| crystal | space group | method | Voigt–Reuss–Hill shear modulus [GPa] | VRH-averaged elastic modulus E [GPa] | Hill-averaged Poisson ratio | polycrystalline longitudinal sound velocity [km/s] | aggregate shear-wave velocity V_S [km/s] | Debye temperature (elastic) [K] |
|---|---|---|---|---|---|---|---|---|
| Cu₂ZnIn₂Se₃S₂ | Cm, no. 8 | PET-OMAD-S (machine-learned potential) | 23.52 | 62.93 | 0.338 | 4.226 | 2.091 | 248.2 |